Calculated properties

Task: estimate the optB86b-vdW on r2SCAN geometries result for substitutional Sb on the Rh site (SbRh) in cubic rhodium aluminide in Pm3̄m (remark: not checked against measurements; may not be converged with the cell's size).
Answer: Sb impurity formation energy, referenced to bulk Sb and bulk Rh 5.26 eV

Q: What does PBEsol give for the band of the wag of NH2 bonded to Hf (2 modes per cell) at the reacting site before the step N-H* + N-Hf(NH2)3* → (N)2Hf(NH2)2* + NH3 (earlier: HfCl4 binds at N-H and loses Cl as HCl, then NH3 replaces the grafted group's Cl with NH2, releasing HCl (three times)) on (0001)-oriented β-Si₃N₄ with 6.0 NH₂ and 6.0 NH surface species per nm² (computational cell 1.5 nm² in area) (remark: not checked against measurements; less sure, as it couples to atoms that were held)?
A: The infrared intensity per cell for polarization perpendicular to the surface is 14 km/mol.

Task: estimate the DD-r2SCAN result for substitutional Sn on the Zn site (SnZn) in sphalerite (zinc monosulfide) (global-minimum configuration found for each charge state) (remark: not checked against measurements).
Answer: (+2/+1) CTL above the VBM 1.85 eV, pressure dependence of the (+2/+1) level above E_V, d(E_T − E_V)/dP 1 meV/GPa and pressure coefficient of E_C − ε(+2/+1) 61 meV/GPa

Task: estimate the r2SCAN+rVV10//rev-vdW-DF2 result for SiH₂CH₃/Mo₃Si(110) (Si termination, N(CH₃)₂ precoverage 3.7 nm⁻²) (slab area 1.35 × 10⁻¹⁴ cm² per cell) (remark: the same calculation in rev-vdW-DF2 missed its lab check on clean surfaces; the layer rearranges into a higher form than its reference, and a lower one may exist; the search may have missed a lower arrangement of the layer).
Answer: ΔE_f (vs. CH₄(g), SiH₄(g), H₂(g)) -0.85 eV and change in adsorption energy relative to the clean surface (positive = weaker binding) 0.35 eV

Q: What does r2SCAN on HSE06 geometries give for Ga on Si's site next to Sc on Si's site in 4H-SiC in P63mc (4H polytype, charge -1, spin 1/2, on the hexagonal site of Si and the quasi-cubic site of Si, about Cs symmetry, nucleus: Ga with 4 C at 1.98 to 2.00 Å, part of the defect, 2.0 Å from the atom with the most spin)?
A: The ⁶⁹Ga quadrupole coupling constant is 15.7 MHz and the spin density integrated over the atom's Voronoi cell is 0.003 electrons.

Q: What does r2SCAN ΔSCF on r2SCAN+rVV10 geometries give for a surface Al atom (bonded to 3 O, and to Si of the adsorbate; 0.5 Å above the adsorbate-free surface's top heavy atom) beside intact adsorbed SiH2 on pristine α-Al₂O₃(0001) (coverage 0.73 × 10¹⁴ cm⁻²) (remark: its lab check passed, but had no case like this; at best metastable, as a reacted form is lower)?
A: The Al 2p3/2 binding energy shift relative to the substrate peak is -0.42 eV, the Al 2p3/2 XPS shift due to initial-state effects, measured from the substrate's own peak is -0.37 eV and the final-state relaxation term in BE(Al 2p3/2) − BE(substrate Al 2p3/2) is -0.05 eV.

Task: estimate the r2SCAN on HSE06 geometries result for N on O's site next to W on Hf's site in HfZrO4 in Pc (polar orthorhombic phase, Hf and Zr in alternate (001) planes, charge 0, spin 1/2, on the O site with 2 Hf and 1 Zr at a mean 2.11 Å, about C1 symmetry).
Answer: total net spin on hafnium atoms 0.02 electrons, total net spin on nitrogen atoms -0.04 electrons, total net spin on oxygen atoms 0.21 electrons, total net spin on tungsten atoms 0.77 electrons and total net spin on zirconium atoms 0.04 electrons

Q: What does HSE06 (partly with r2SCAN force constants) + T-matrix and Boltzmann transport give for B on O's site in wurtzite BeO in P63mc (charge -3, no free-carrier scattering, 1e20 defects/cm³) (remark: the same calculation in r2SCAN missed its lab check on dopants that give free carriers; the defect's scattering is probably a little low)?
A: The ⟨τ_ph-def⁻¹⟩ at 3 THz is 1.6 ns⁻¹, the ⟨τ_ph-def⁻¹⟩ at 4 THz is 5.4 ns⁻¹, the ⟨τ_ph-def⁻¹⟩ at 6 THz is 46 ns⁻¹, the ⟨τ_ph-def⁻¹⟩ at 8 THz is 140 ns⁻¹, the ⟨τ_ph-def⁻¹⟩ at 12 THz is 210 ns⁻¹ and the ⟨τ_ph-def⁻¹⟩ at 16 THz is 260 ns⁻¹.

Task: estimate the r²SCAN result for the O interstitial (Oᵢ) in hexagonal titanium carbosilicide in P6₃/mmc (energetically preferred kick-out site, O on the C site with the C atom pushed off-lattice, O coordinated by 6 Ti) (remark: rough, from a coarse k-mesh).
Answer: V_rel 4.8 Å^3

Q: What does HSE06+D3(BJ)//r2SCAN+rVV10 give for an isolated Fe atom on Cl–Si(111) with one Cl bonded to every outermost Si atom (remark: the same calculation in r2SCAN+rVV10 missed its lab check on metal adatoms; the adatom is metastable, as it's lower once it enters or rearranges the surface)?
A: The adsorption energy referenced to the isolated gas-phase atom (negative if bound) is -1.766 eV.

Task: estimate the LDA result for an α-In2Se3-type monolayer of Al2Se3 at the transition state of uniform reversal with its dipole like the polar form's (the polar form is taken with its fourfold metal below and sixfold above, in an applied vertical field D/ε0, positive upward, atoms held fixed) (remark: not checked against measurements).
Answer: energy difference E − E(polar) under a -2 V/nm external field 75.18 meV per 5-atom cell, energy difference E − E(polar) under a -1 V/nm external field 70.87 meV per 5-atom cell, energy difference E − E(polar) under a -0.4 V/nm external field 68.32 meV per 5-atom cell, energy difference E − E(polar) under a 0 V/nm external field 66.63 meV per 5-atom cell, energy difference E − E(polar) under a 0.4 V/nm external field 64.95 meV per 5-atom cell and energy difference E − E(polar) under a 1 V/nm external field 62.45 meV per 5-atom cell

Q: What does r2SCAN+rVV10 give for Hf₀.₅Zr₀.₅O₂:Ge,Ce (3.12 and 3.12 cat%, respectively) in the monoclinic P21/c phase (fully relaxed, single Hf₁₅Zr₁₅GeCeO₆₄ SQS) (remark: not checked against measurements)?
A: The pseudocubic short-axis length is 5.122 angstrom, the intermediate pseudocubic lattice constant is 5.181 angstrom and the largest of the three pseudocubic cell lengths is 5.323 angstrom.

Q: What does DD-PBE0 on HSE06 geometries give for substitutional Ag on the Hf site (AgHf) in monoclinic hafnium(IV) oxide (charge 0, spin 1/2, about C1 symmetry, nucleus: Ag with 4 O at 1.94 to 2.01 Å, part of the defect, 3.0 Å from the atom with the most spin) (remark: transition-metal guests' couplings missed their lab check)?
A: The isotropic hyperfine coupling constant of ¹⁰⁷Ag is 2.23 MHz and the anisotropic ¹⁰⁷Ag hyperfine constant b (A_∥ = a + 2b) is -0.48 MHz.

Q: What does r2SCAN on r2SCAN+rVV10 geometries give for a Cl atom (in Cl4Si2; bonded to Si; one of 2 alike) of reacted Si2Cl6 (split into Cl4Si2 (on La and O) and 2 × Cl (on La)) on clean hexagonal La₂O₃(0001) (coverage 0.83 × 10¹⁴ cm⁻²) (remark: other products may be lower)?
A: The Bader atomic charge q(Cl) in the electronic ground state is -0.74 e and the initial-state Cl 2p3/2 CLS range over like atoms (max − min) is 0.14 eV.

Task: estimate the HSE06 on r2SCAN geometries result for an In atom (bonded to 6 O at 2.09 to 2.52 Å) in amorphous phase of In-Ga-Zn-O with 5:1:6 cation stoichiometry (quenched sample no. 6, free of defects) (remark: such values missed their lab check, which had only other elements; a learned potential made the glass).
Answer: ¹¹⁵In C_Q 253 MHz

Task: estimate the HSE06 ΔSCF on r2SCAN geometries result for a hydroxyl's O at interstitial H (charge -1; with two electrons trapped on metals) in amorphous In-Ga oxide (In:Ga = 1:1) (remark: a learned potential made the glass; without the cell's charged background, about 0.2 eV higher per unit of positive charge; some sites may ionize in a larger cell; some sites aren't minima in HSE06; most sites include a lasting rearrangement of the glass; most sites are probably less stable than at charge +1).
Answer: mean O 1s core-level binding-energy shift over 32 sites (relative to the O mean in the defect-free film) 1.00 eV, shift in O 1s core-electron binding energy (ΔCEBE) from the O average of the film without defects, minimum of 32 sites 0.08 eV, E_b(O 1s, highest of 32 sites) − E_b(O 1s, defect-free film mean) 2.24 eV, mean O 1s core-level binding-energy shift over the 3 sites bonded to 2 Ga (relative to the O mean in the defect-free film) 1.31 eV, average O 1s BE shift for the 9 sites with 2 In and 1 Ga nearest neighbors (vs. the O mean in the defect-free film) 1.14 eV and mean O 1s core-level binding-energy shift over the 7 sites bonded to 3 In (relative to the O mean in the defect-free film) 1.01 eV

Task: estimate the r2SCAN+rVV10 result for CO adsorbate on Cl-modified α-cristobalite SiO₂(101) (Cl: 4.9 nm⁻²) (non-dissociative adsorption, θ = 0.61 nm⁻²).
Answer: deformation energy of the surface 0.01 eV, deformation energy of the adsorbate 0.00 eV, interaction energy between the deformed adsorbate and the deformed surface -0.17 eV, nonlocal dispersion contribution to the adsorption energy -0.11 eV, change in zero-point vibrational energy on adsorption 0.02 eV and highest harmonic ν̃ of the adsorbate 2192 cm⁻¹

Q: What does HSE06 on r2SCAN geometries give for a Zn atom (bonded to 4 O; 3.62 Å from the defect) at an O vacancy holding two H (charge 0; as two H on metals; the missing O was bonded to 3 In and 1 Zn; nearest metals In at 2.0 Å, Zn at 2.1 Å, In at 2.2 Å, In at 2.3 Å and Zn at 3.6 Å) in amorphous phase of In-Ga-Zn-O with 2:1:2 cation stoichiometry (remark: such values missed their lab check; a learned potential made the glass)?
A: The ⁶⁷Zn C_Q is -17.5 MHz.

Task: estimate the HSE06 result for substitutional N on the O site (NO) in hafnon (hafnium(IV) silicate) (total spin moment of 0 μB in the +1 charge state and 1 μB in the 0 charge state) (remark: one charge is never the lowest (negative U); the same atoms are lower as another defect; the spin is unsure; a lower electronic state was found; such energies were too low in their lab check).
Answer: photon energy of vertical emission on electron capture at charge +1, if radiative 0.93 eV and vertical valence-band-to-defect transition energy, initial charge +1 6.31 eV

Q: What does ωB97M-V/SMD//B3LYP-D4 give for the first transition state in the aqueous cleavage of the Si-Si bond of Si(SiH3)2F-SiH3 (a cluster model of silicon) by water (helped by NH3) (3 further explicit waters, etchant at 1 mol/L, associative path; at this point: Si-O forms and H transfer)?
A: The Wiberg bond order (WBO) of the silicon–silicon bond to the leaving group is 0.96, the net atomic charge of the silicon centre from intrinsic atomic orbitals is 0.56 e, the q_IAO(leaving Si) is 0.37 e and the Si-O Wiberg bond order (forming bond) is 0.36.

Task: estimate the TASK result for interstitial H near the amorphous SiO₂/β-Ga₂O₃(2̄01) interface (1.6 Å inside a-SiO₂ from interface 2, coordinated by 1 O (q = +1) or 1 Ga (q = -1)) (remark: one site in one model; one charge is only metastable; the H stays a proton, with its electrons on the stack's own atoms; not converged with the cell's size; its depth differs with its charge; the same calculation in HSE06 missed its lab check).
Answer: charge transition level (CTL) +1/0 with the β-Ga₂O₃ VBM set to zero 5.89 eV

Q: What does harmonic transition-state theory on optB88-vdW//rev-vdW-DF2 give for the reaction Ni(acac)2* → Ni(acac)* + acac* on Ni/Si-terminated NiSi(111) precovered with 5.2 Cl per nm² (1.54 nm² cell, acac: acetylacetonate) (remark: the same calculation in rev-vdW-DF2 missed its lab check on clean surfaces' barriers; the layer rearranges into a higher form than its reference, and a lower one may exist; the search may have missed a lower arrangement of the layer; a lower path may have been missed; the saddle is mainly another motion than the bond's breaking; may be too fast, as any rise to the separated fragments isn't counted; DFT didn't follow the whole path)?
A: The log10(k_f/s⁻¹) at 200 °C is 10.1, the log10(k_f/s⁻¹) at 300 °C is 10.7 and the log10(k_f/s⁻¹) at 400 °C is 11.1.

Task: estimate the TASK result for N vacancy close to the Si(001)/Si₃N₄ interface (0.3 Å into the a-Si₃N₄ from interface 1) (remark: one site in one model; shallow levels aren't counted; the defect moves or rebonds away from this site).
Answer: defect charge stable across the Si bandgap 1 e

Task: estimate the r2SCAN+rVV10 on rescaled r2SCAN geometries result for interstitial N in PtAl2 in Fm-3m (under 1 bar of N2, if no compound forms) (remark: not checked against measurements; the lowest interstitial has a host atom off its site, which may take a high barrier to reach; in the undisturbed crystal it would dissolve less, bind to vacancies much more strongly and perhaps move faster).
Answer: log₁₀ c_eq (dissolved N atoms per host atom, T = 100 °C) -6.0, log₁₀ c_eq (dissolved N atoms per host atom, T = 400 °C) -4.9 and log₁₀ c_eq (dissolved N atoms per host atom, T = 800 °C) -4.3

Q: What does PBEsol on HSE06 geometries give for Na at a substitutional site (NaC) in cubic carbon in Fd3̄m (charge -1, spin 1, about C2v symmetry, nucleus: Na with 12 C at 1.87 to 2.57 Å, part of the defect, 1.87 Å from the atom with the most spin) (remark: not a gapped ground state in this method; the isotropic part lacks core polarization)?
A: The isotropic hyperfine constant A_iso of ²³Na is -10.0 MHz and the ²³Na dipolar hyperfine coupling T (A∥ = a_iso + 2T) is -5.75 MHz.

Task: estimate the HSE06 on r2SCAN geometries result for an O atom (bonded to 2 In and 1 Ga; 2.82 Å from the defect) at an O vacancy holding one H (charge -1; as H on metal; the missing O was bonded to 3 In; nearest metals In at 1.7 Å, In at 1.7 Å, In at 2.2 Å, Zn at 3.1 Å and Zn at 3.3 Å) in low-density a-InGaZnO₄ (ρ = 4.75 g/cm³) (remark: such values missed their lab check; a learned potential made the glass; it may ionize in a larger cell; metals trap two of the electrons, and in HSE06 such forms are almost never as stable as charge +1).
Answer: oxygen-17 quadrupolar coupling C_Q 2.88 MHz

Task: estimate the HISS result for O on C's site near the interface of SiO2 on 4H-SiC(11-20) (2.5 Å into the 4H-SiC from interface 1) (remark: one site in one model; shallow levels aren't counted).
Answer: stable charge state at the VBM of 4H-SiC 2 e and most stable charge state when E_F lies at the CBM of 4H-SiC 0.00 e

Task: estimate the rev-vdW-DF2//r2SCAN+rVV10 result for the ligand transfer F* + SiF3Cl → Cl* + SiF4, which hands Cl to a top Ga atom (originally bonded to 3 F and 2 O) on fluorine-passivated β-Ga₂O₃(010) with 11.6 fluorine atoms per nm² (periodic surface cell, 1.37 nm² in area) (remark: not checked against measurements; the surface is metastable, as it has a lower form).
Answer: ΔE_ads before reaction (negative if bound) -0.57 eV and energy of the adsorbed products relative to the separated reactants, before desorption -0.34 eV

Task: estimate the PBEsol result for the solute element Mo at the (111)-oriented free surface of cubic iridium in Fm3̄m (fcc-site adsorption of atomic Mo on the terrace, line density 1 per 8.1 Å of step, non-reconstructed (332) vicinal face with close-packed B steps (triangular risers), 12.5 Å terrace width) (remark: not checked against measurements; on a coarse k-mesh).
Answer: relative energy (lowest-energy terrace adatom site set to zero) 0.21 eV

Task: estimate the r²SCAN result for an O atom (bonded to 1 In, 1 Ga and 2 Zn; 2.81 Å from the defect) at an O vacancy (charge +2; the missing O was bonded to 2 In and 1 Zn; nearest metals In at 2.3 Å, In at 2.5 Å, Zn at 2.8 Å, Ga at 2.9 Å and Ga at 3.0 Å) in amorphous In-Ga-Zn oxide (In:Ga:Zn = 2:1:3) (remark: such values missed their lab check; a learned potential made the glass).
Answer: oxygen-17 quadrupolar coupling C_Q -2.74 MHz and EFG asymmetry parameter η 0.49

Task: estimate the HSE06 result for F substituting for O in a TiN(001)/monoclinic HfO₂(010)/TiN(001) stack carrying 7.5 extra O atoms per nm² (in m-HfO₂, 4.5 Å from the outermost atomic plane of the electrode at interface 1, coordinated by 3 Hf, 9.4×10¹³ cm⁻²) (remark: one site in one model; includes a wider rearrangement of the stack; only its sign was checked against measurements).
Answer: ΔΦ_B,n (> 0 when the effective work function increases) -0.30 eV

Task: estimate the DLPNO-CCSD(T)/CBS//B3LYP-D4 plus ωB97M-V/SMD solvation result for aq. HO₂⁻ oxidation of Si(SiH₃)(OH)₂-SiH₃ (Si-Si bond, Si cluster model) (1 further explicit water, etchant at 1 mol/L, multistep oxidation) (remark: this method missed its lab check; no saddle was found, so a constrained structure stands in for it; with so few waters the separated reactants lie too high, so the etchant seems too reactive).
Answer: Gibbs free energy change at 25 °C from the separated reactants to transition state 1 (Si-O bond-forming step) 15.8 kJ/mol